Computed values

[r2SCAN] orthorhombic Ti4InAlN2 (Pmmn): magnetic moment = 0.00 μ_B/atom
[r2SCAN] orthorhombic Ta2WC2 (Immm): ΔHf = -0.44 eV atom⁻¹
[r2SCAN] orthorhombic LaO(NO3) (Pcca): ΔHf = -1.83 eV atom⁻¹
[r2SCAN] monoclinic ScNb11N20 (Pm): magnetic moment = 0.00 μ_B/atom
[r2SCAN] hexagonal Nb2Co3Ge (P6_3/mmc), (11-22)-oriented surface: surface formation energy = 2.48 J/m^2
[r2SCAN] orthorhombic Cs2LaPd5As2 (Cmcm): ΔHf = -0.70 eV atom⁻¹
[r2SCAN+rVV10] KNa2Mg2F7 (I4/mmm): compression modulus = 70 GPa
[r2SCAN+rVV10] monoclinic Ag2In2Te3S (C2): D_calc = 5.79 g/cm3, energy relative to competing phases = 22 meV per atom, E_coh = 3.15 eV atom⁻¹
[r2SCAN+rVV10] tetragonal LiY2AgTe4 (P-4), (001)-oriented surface: surface formation energy = 0.57 J/m^2
[r2SCAN] orthorhombic Y2MnSi4 (Amm2): shear modulus G = 58 GPa, modulus of elasticity = 141 GPa
[the study of a defect (r2SCAN+rVV10, against HSE06's band edges)] triclinic C6H8O2N2S (P-1), P at the S position: E_form (mid-gap Fermi level, growth conditions favoring the defect) = 5.14 eV
[r2SCAN] monoclinic BaCu3PaSe5 (C2/m), (100)-oriented surface (remark: may be polar): surface formation energy = 0.41 J/m^2
[r2SCAN] T2-MgAl2C2: compression modulus = 144 GPa
[r2SCAN] trigonal Ba2GaNbO6 (P-3m1): compression modulus = 149 GPa
[r2SCAN] Ac4Ni3Ir (Pmm2): ΔHf = -0.32 eV atom⁻¹
[r2SCAN] orthorhombic LiCu2MgAlTe4 (Pnma): ΔHf = -0.59 eV atom⁻¹
[r2SCAN+rVV10] orthorhombic Cu2HgAl2Te5 (C222), (100)-oriented surface: surface formation energy = 0.34 J/m^2
[r2SCAN] rhombohedral Sc3Mg2Zr2Nb4Al9 (R3m): shear modulus G = 82 GPa, modulus of elasticity = 197 GPa
[r2SCAN] rhombohedral CdAl2O4 (R3m): magnetic moment = 0.00 μ_B/atom
[r2SCAN+U+rVV10] triclinic LiCrF6 (P-1), (2-10)-oriented surface: surface formation energy = 0.18 J/m^2
[r2SCAN] tetragonal PtBe (P4/mmm): shear modulus G = 95 GPa, modulus of elasticity = 250 GPa
[r2SCAN+rVV10] rhombohedral ordered CdTe0.8S0.2 (R3m), (11-20)-oriented surface: VBM depth below vacuum = 5.61 eV
[r2SCAN] SmRu2Si2 (P21/m), (100) surface: work function Φ = 4.15 eV
[HSE06] orthorhombic Mg3B2N4 (C222): magnetic moment = 0.00 μ_B/atom
[r2SCAN] hexagonal Ta4Rh3 (P6/mmm): cell volume per atom = 16.2 Å3/atom
[r2SCAN] hexagonal Sm2IrB3 (P6/mmm), (10-11)-oriented surface: surface formation energy = 1.11 J/m^2
[r2SCAN] orthorhombic SrCaBN2H (Pnma): theoretical direct band gap = 3.24 eV
[r2SCAN] ZrMnAl (Cmcm), (010) surface: surface formation energy = 1.80 J/m^2
[r2SCAN] monoclinic CaSi4O9 (C2), (021)-oriented surface (remark: perhaps lowered by a distortion): surface formation energy = 1.68 J/m^2
[the study of a defect (r2SCAN, against HSE06's band edges)] monoclinic CsGaTe2 (C2/c), interstitial H atom: E_form (mid-gap Fermi level, growth conditions favoring the defect) = 1.81 eV
[r2SCAN] tetragonal RbRhGe (P4/nmm): compression modulus = 12 GPa
[r2SCAN] Sc2ZrN (Immm), (103) surface: surface formation energy = 1.43 J/m^2